| Crystal | Symmetry | System | Method | Remark | Result |
|---|---|---|---|---|---|
| bare Ru(0001) | - | band of the rock of CH3 bonded to In (the higher in wavenumber of 2 such; one mode per cell) at the reacting site after the step InMe3 → InMe2* + Me*, 1.0 nm² cell | DFT (PBEsol) | such values missed their lab check in r2SCAN+rVV10; the product may have lower forms | harmonic vibrational wavenumber ν̃ 703 1/cm |
| magnesia | Fm-3m, no. 225 | nitrogen atom occupying an oxygen lattice site (N_{O}), charge +4, Cs symmetry, local vibrational mode: the highest of 4 | PBEsol at r2SCAN's lattice | its lab check passed, but had no case like this | ω_harm 965 1/cm |
| Si0.5Ge0.5(100)-(2×1) with the single dangling bond of every dimer atom passivated by H | - | band of the Si-H stretch of SiH bonded to three Ge (one mode per cell) at the reacting site before the step Si-H* + Hf(NEtMe)4 → Si-Hf(NEtMe)3* + HNEtMe, slab model with a cell area of 1.2 nm² | r2SCAN+rVV10 | one random arrangement of the alloy | harmonic vibrational wavenumber ν̃ 2160 1/cm; band position with Morse anharmonic correction 2078 1/cm; harmonic wavenumber ν̃ of the deuterated analogue (D instead of H) 1554 1/cm |
| OH-terminated α-Al2O3(1-102) with 4.1 terminal OH nm⁻² and 4.1 bridging OH nm⁻² | - | band of the bend of OH bonded to three Al (the 2nd highest in wavenumber of 4 such; one mode per cell) at the reacting site after the step O-H* + SiMe3(NMe2) → O-SiMe3* + HNMe2, slab model with a cell area of 1.2 nm² | rev-vdW-DF2 | such values missed their lab check in r2SCAN+rVV10; the product may have lower forms | harmonic vibrational wavenumber ν̃ 1194 1/cm |
| hydroxylated m-HfO2(-111) (2.3 terminal OH and 2.3 μ-OH per nm²) | - | band of the Al-C stretch of CH3 bonded to Al and Hf (mixed with the Al-O stretch of OH bonded to Al and Hf; one mode per cell) at the reacting site after the step O-H* + AlMe3 → O-AlMe2* + CH4, slab model with a cell area of 1.3 nm² | r2SCAN+rVV10 | such values missed their lab check in r2SCAN+rVV10; the product may have lower forms | harmonic vibrational wavenumber ν̃ 531 1/cm |
| (101) surface of α-cristobalite SiO2 with 4.9 Q³ silanols/nm² | - | gain peak (mostly the antisymmetric C-H stretch of CH3 bonded to Ga) in the infrared difference spectrum (after less before, reacting groups only, field normal to the surface, 20 cm-1 line width) of the step O-SiMe3* + GaMe3 → O-GaMe2* + SiMe4 (earlier: SiMe3(NMe2) binds at O-H and loses NMe2 as HNMe2), slab model with a cell area of 1.6 nm² | r2SCAN+rVV10 | such values missed their lab check in r2SCAN+rVV10; the product may have lower forms | harmonic vibrational wavenumber ν̃ 3118 1/cm |
| a-InGaZnO4 surface at a coverage of 6.9 OH/nm² | - | band of the O-H stretch of hydrogen-bonded OH bonded to Ga and In (one mode per cell) at the reacting site before the step O-GaMe2* + H2O → O-GaMe(OH)* + CH4 (earlier: GaMe3 binds at O-H and loses Me as CH4), slab model with a cell area of 1.2 nm² | r2SCAN+rVV10 | such values missed their lab check in r2SCAN+rVV10; one small patch, and a learned potential made the glass | harmonic vibrational wavenumber ν̃ 3386 1/cm; harmonic wavenumber ν̃ of the deuterated analogue (D instead of H) 2470 1/cm |
| ZB gallium(III) arsenide | - | selenium–silicon defect pair (Se_{As}–Si_{As}), charge 0, Cs symmetry, local vibrational mode: the 3rd highest of 3, mainly a stretch of Ga-Si | RPBE at r2SCAN's lattice | - | harmonic vibrational frequency (64-site supercell, single k-point) 381 1/cm |
| clean Cu(111) | - | band of the antisymmetric C-H stretch of CH3 bonded to Si (6 modes per cell) at the reacting site after the step SiMe3(NMe2) → SiMe3* + NMe2*, slab model with a cell area of 0.9 nm² | DFT (PBEsol) | such values missed their lab check in r2SCAN+rVV10; the product may have lower forms | intensity-weighted band centre (harmonic) 3000 1/cm |
| cubic gallium(III) phosphide | - | silicon–vacancy defect pair (Si_{Ga}–V_{Ga}), charge 0, Cs symmetry, local vibrational mode: the 2nd highest of 4 | PBEsol at r2SCAN's lattice | the ground state's spin is unsure | harmonic vibrational frequency (64-site supercell, single k-point) 431 1/cm |
| Si(100)-(2×1):H,NH2 (one of each per dimer, NH2 at the same end of every dimer in a row) | - | band of the wag of NH2 bonded to Si (4 modes per cell) at the reacting site before the step N-H* + MoO2Cl2 → N-MoO2Cl* + HCl, slab model with a cell area of 1.2 nm² | rev-vdW-DF2 | - | intensity-weighted band centre (harmonic) 523 1/cm |
| (0001) face of beta-Si3N4 carrying 6.0 NH2 sites and 6.0 NH sites per nm² | - | band of the antisymmetric Si-N stretch of N bonded to Hf and two Si (one mode per cell) at the reacting site after the step N-HfCl2(NH2)* + NH3 → N-HfCl(NH2)2* + HCl (earlier: HfCl4 binds at N-H and loses Cl as HCl, then NH3 replaces the grafted group's Cl with NH2, releasing HCl), slab model with a cell area of 1.5 nm² | DFT (PBEsol) | such values missed their lab check in r2SCAN+rVV10; the product may have lower forms | harmonic vibrational wavenumber ν̃ 1066 1/cm |
| 4H-SiC | P63mc | S on C's site next to interstitial N, 4H polytype, charge -1, Cs symmetry, local vibrational mode: the only one | RPBE at r2SCAN's lattice | - | ω_harm 1011 1/cm |
| beta-gallia | - | silicon–titanium defect pair (Si_{Ga}–Ti_{Ga}), charge +1, at a 4-fold site of Ga and a 6-fold site of Ga, Cs symmetry, local vibrational mode: the 4th highest of 4, mostly of atoms other than the defect's Si | r2SCAN meta-GGA | its lab check passed, but had no case like this; may lie within the host's longitudinal optical band | ω_harm 831 1/cm; ω_harm (defect ²⁸Si → ³⁰Si) 830 1/cm |
| bare (10-10) surface of GaN | - | band of the antisymmetric C-H stretch of CH3 bonded to N (4 modes per cell) at the reacting site after the step SiMe3(NMe2) → SiMe3* + NMe2*, slab model with a cell area of 1.0 nm² | rev-vdW-DF2 | the product may have lower forms | intensity-weighted band centre (harmonic) 2898 1/cm |
| clean W(110) | - | band of the skeletal bend at CH bonded to two C and Ru (the lower in wavenumber of 2 such; 2 modes per cell) at the reacting site after the step RuCp2 → Ru(C5H5)* + C5H5*, slab model with a cell area of 1.1 nm² | DFT (PBEsol) | such values missed their lab check in r2SCAN+rVV10; the product may have lower forms | intensity-weighted band centre (harmonic) 569 1/cm |
| C-type yttrium(III) oxide | - | nitrogen–vacancy defect pair (N_{O}–V_{Y}), charge 0, C1 symmetry, local vibrational mode: the only one, mainly a stretch of O-N | RPBE at r2SCAN's lattice | its lab check passed, but had no case like this | ω_harm 1410 1/cm |
| clean Mo(110) | - | band of the rock of CH3 bonded to N (the 2nd highest in wavenumber of 4 such; one mode per cell) at the reacting site before the step NMe2* + H* → HNMe2 (earlier: HNMe2 dissociates at a bond to H), slab model with a cell area of 1.1 nm² | rev-vdW-DF2 | such values missed their lab check in r2SCAN+rVV10 | harmonic vibrational wavenumber ν̃ 1090 1/cm |
| hydroxylated hexagonal La2O3(0001), with 10.0 OH per nm² | - | band of the bend of OH bonded to Hf and two La (the 2nd highest in wavenumber of 3 such; one mode per cell) at the reacting site before the step O-H* + O-HfCl3* → (O)2HfCl2* + HCl (earlier: HfCl4 binds at O-H and loses Cl as HCl), 1.2 nm² cell | r2SCAN+rVV10 | such values missed their lab check in r2SCAN+rVV10; one of several forms of this termination | harmonic vibrational wavenumber ν̃ 791 1/cm; harmonic wavenumber ν̃ of the deuterated analogue (D instead of H) 578 1/cm |
| clean Ir(111) | - | band of the antisymmetric Ti-N stretch of N bonded to two C, Ir and Ti (mixed with the skeletal bend at N bonded to two C, Ir and Ti; one mode per cell) at the reacting site after the step Ti(NMe2)4 → Ti(NMe2)3* + NMe2*, slab model with a cell area of 1.0 nm² | r2SCAN+rVV10 | such values missed their lab check in r2SCAN+rVV10; the product may have lower forms | harmonic vibrational wavenumber ν̃ 555 1/cm; harmonic wavenumber ν̃ of the deuterated analogue (D instead of H) 499 1/cm |
| diamond-cubic germanium | - | boron–oxygen defect pair (B_{Ge}–O_{i}), at the measured lattice, charge -1, C1 but nearly Cs symmetry, local vibrational mode: the 3rd highest of 5, mainly a stretch of Ge-B | HSE06 hybrid DFT | - | harmonic vibrational frequency (64-site supercell, single k-point) 558 1/cm |
| wurtzite beryllia | - | fluorine–hydrogen defect pair (F_{O}–H_{i}), charge 0, Cs symmetry, local vibrational mode: the highest of 3, an asymmetric Be-H-Be stretch | HSE06 at r2SCAN's lattice | rough, as the stretch pulls hard on its neighbours | ω_harm 2439 1/cm |
| monoclinic ZrO2 | P21/c | Cl on O's site next to interstitial H, charge -1, at a 3-fold site of O, C1 symmetry, local vibrational mode: the highest of 3 | PBEsol at r2SCAN's lattice | - | harmonic vibrational frequency (72-site supercell, single k-point) 1487 1/cm |
| hexagonal germanium oxide | - | boron atom occupying a germanium lattice site (B_{Ge}), charge -1, C2 symmetry, local vibrational mode: the 2nd highest of 4, in a phonon gap | r2SCAN meta-GGA | its lab check passed, but had no case like this | ω_harm 785 1/cm; harmonic LVM frequency for ¹⁰B instead of ¹¹B at the defect B site 799 1/cm |
| Cu2O | Pn-3m | N on O's site next to interstitial H, charge 0, Cs symmetry, local vibrational mode: the highest of 5, mainly a stretch of N-H | HSE06 at r2SCAN's lattice | the structure may be metastable in r2SCAN | ω_harm 3109 1/cm |
| bare Al(111) | - | band of the C-O stretch of CO bonded to Ru (mixed with the C-O stretch of CO bonded to Al; the higher in wavenumber of 2 such; one mode per cell) at the reacting site after the step Ru(dmbd)(CO)3 → Ru(dmbd)(CO)2* + CO* (dmbd = 2,3-dimethylbutadiene), 1.1 nm² cell | r2SCAN+rVV10 | such values missed their lab check in r2SCAN+rVV10; the product may have lower forms | harmonic vibrational wavenumber ν̃ 2013 1/cm; harmonic wavenumber ν̃ of the deuterated analogue (D instead of H) 2013 1/cm |